* Al-doped rutile TiO2 with 2 Al replacing Ti and 1 O vacancy per 8 formula units, lowest arrangement found, (110) film strained 50% of the way to the lattice of IrO2, space group Cm: PBEsol (remark: not checked against measurements; the film keeps a shear from its dopants' order) in-plane strain ε∥ applied via the basal lattice parameter (> 0 for tension) -0.83 %, imposed in-plane lattice strain via the c-axis length (+ = tensile) 3.51 %